monoclinic ZrO2, Cd-for-Zr substitution (Cd(Zr)), charge -1, spin 1/2, about C1 symmetry, nucleus: Zr with 7 O at 2.10 to 2.17 Å, 2.1 Å from the atom with the most spin by r²SCAN on HSE06 geometries (remark: this charge is never the stable one; the isotropic part lacks core polarization; in a test radical the isotropic part was over 25% off the all-electron value) => axial ⁹¹Zr hyperfine coupling b (A∥ = a + 2b) -0.40 MHz